{"formula": "epsilon1-Cu3Ge", "sg": "Pmmn", "case": "+0.75% biaxial strain in the (001) plane", "xc": "HSE", "calculated band-gap energy [eV]": 0.00}
{"formula": "In4PAs2Sb", "sg": "#160", "xc": "LDA", "mean atomic volume [Å³/atom]": 28.3}
{"formula": "FeCo3Pt2", "sg": "P2/m", "xc": "PET-OMat-S (machine-learned potential)", "minimum optical phonon frequency ω_min at the Γ point (imaginary modes negative) [cm^-1]": 70.42}
{"formula": "ScV2Al4", "sg": "I4/mmm", "xc": "r²SCAN", "heat of formation [eV per atom]": -0.42}